DFT results

Calculations on dolomite-type BaB2SnO6 with LAK yield a cell volume per atom of 13.1 Å^3/atom.

Calculations on orthorhombic Ge2SSe (Pmn21, no. 31) with rev-vdW-DF2 yield a cell volume per atom of 22.2 Å^3/atom.

Calculations on cubic Zn4Cu4AsP3 (P-43m, no. 215) (-3% biaxial strain in the (001) plane) with r²SCAN+rVV10 yield a cell volume per atom of 14.8 Å^3/atom.

With DFT (PBE), we obtain for Ti4TaC5 (R-3m) a cell volume per atom of 10.4 Å^3/atom.

Calculations on monoclinic Li6SiMoO8 (Pm, no. 6) (+3% biaxial strain in the (001) plane) with PET-OMAD-S (machine-learned potential) yield a cell volume per atom of 10.9 Å^3/atom.

Calculations on tetragonal AuCsBr3 perovskite with DFT (PBE) yield a cell volume per atom of 37.4 Å^3/atom.

With SevenNet-l3i5 (machine-learned potential), we obtain for monoclinic GeSi3O8 (C2, no. 5) (+2% biaxial strain in the (001) plane) a cell volume per atom of 16.1 Å^3/atom.

With PET-MAD-S 1.6 (machine-learned potential), we obtain for hexagonal Zn2SSe (P63mc, no. 186) a cell volume per atom of 21.1 Å^3/atom.

With DFT (PBE), we obtain for orthorhombic Zn2Hg2MgS5 (Imm2, no. 44) a cell volume per atom of 23.2 Å^3/atom.

With PET-OMat-S (machine-learned potential), we obtain for tetragonal Mg4STe3 (P-4m2, no. 115) (-0.75% biaxial strain in the (001) plane) a cell volume per atom of 31.1 Å^3/atom.

With SevenNet-0 (machine-learned potential), we obtain for tetragonal Fe4SbP (P4mm, no. 99) a cell volume per atom of 13.3 Å^3/atom.

With DFT (PBE), we obtain for rhombohedral ZnBeS2 (R-3m, no. 166) a cell volume per atom of 14.5 Å^3/atom.